Crystal & Functional & Work of separation W$_{sep}$ [J/m^2] & Minimum film–substrate interatomic distance [Å] & Interfacial dipole [eV] \\
\hline
CdSnAs$_2$(100)/AlSb(100) interface, fit 2 & r²SCAN+rVV10 & 1.78 & 2.47 & -0.72 \\